## FeRhNi₄ in Amm2, No. 38, -1% equibiaxial strain in (001)
r2SCAN meta-GGA results
density of states within about 0.2 eV of the Fermi energy: 0.738 states/eV per atom
spin polarisation of the electronic states near the Fermi level: -68.66 %
largest local spin magnetic moment μ_spin: 3.083 μB

## YNiCu in Pmma, No. 51
TM results
density of states within about 0.2 eV of the Fermi energy: 0.653 states/eV per atom

## TiW3C2N2 in P3m1
HSE06 hybrid DFT results
atomic volume: 10.1 Å³/atom

## HfMnCoRh in F4̄3m, No. 216, uniaxial strain ∥ [001]: +0.5%
r2SCAN meta-GGA results
atomic volume: 14.9 Å³/atom

## AgAu₃Hg₄S₄ in P1̄, No. 2, -1.5% equibiaxial strain in (100)
r2SCAN meta-GGA results
energy relative to the unstrained structure: 2.180 meV/atom
avg. in-plane stress (+ = tension): -0.909 GPa

## Nb₁₁Cr in Cmmm, No. 65
DFT (PBEsol) results
density of states within about 0.4 eV of the Fermi energy: 1.323 states/eV per atom
Hill shear modulus: 26.17 GPa
VRH Young's modulus: 74.99 GPa
Voigt-Reuss-Hill Poisson ratio ν_VRH: 0.433
polycrystalline longitudinal sound velocity: 5.018 km s⁻¹
isotropic aggregate VS: 1.730 km s⁻¹

## ordered Zr₁.₅Ti₁.₅Ga in P6̄m2, No. 187
MACE-MPA-0 (machine-learned potential) results
B0: 120 GPa

## Cu2CdSnTe4 in Aem2
r2SCAN meta-GGA results
density of states within about 0.4 eV of the Fermi energy: 0.297 states/eV per atom
Hill shear modulus: 16.15 GPa
VRH Young's modulus: 43.37 GPa
Voigt-Reuss-Hill Poisson ratio ν_VRH: 0.343
polycrystalline longitudinal sound velocity: 3.374 km s⁻¹
isotropic aggregate VS: 1.651 km s⁻¹